amorphous phase of InGaZnO4 (270 K/ps quench), Ga atom (bonded to 4 O at 1.83 to 1.91 Å) (the lower in coupling of 2 such), sample 7, generated by quenching, no defect introduced | DFT (r2SCAN) (remark: such values missed their lab check; a learned potential made the glass) | ⁷¹Ga QCC (C_Q): 18.3 MHz | ηQ: 0.59